Al1 Ga6 Mg1 (P4/mmm, no. 123) by DFT-r2SCAN -> ΔEf 0.0 eV atom⁻¹
Ti2VS2Se4 (P3m1) by PBEsol+DMFT -> calculated electronic band gap 0.0 eV
B1 Br3 (P63/m, no. 176), at 8 GPa by B3LYP -> calculated electronic band gap 4.5 eV
Fe3 Sn1 (P63/mmc, no. 194), under uniaxial strain of +1% in the [1-100] direction by DFT-r2SCAN -> mean density of states in a window of roughly ±0.2 eV centred on EF 0.531 states/eV per atom, degree of spin polarisation around EF -30.13 %, maximum local spin moment 2.618 μ_B [experiment: unstrained Fe3 Sn1 (D0_19, P63/mmc): ordered moment = 2.27 μB (for Fe, 77 K)]